DFT results

At the DFT-PBE level, K2BaSi4 (Ima2) (ε_biax = +1.5% in the (001) plane, all other strains zero) shows a calculated band-gap energy of 1.21 eV.